DFT results

At the r2SCAN with HSE06's shift level, non-crystalline Te0.78Ge0.15Se0.07 (remark: a learned potential made the glass; this method failed a lab check: Tauc gap, between like materials) shows a calculated Tauc-plot optical bandgap of 0.701 eV.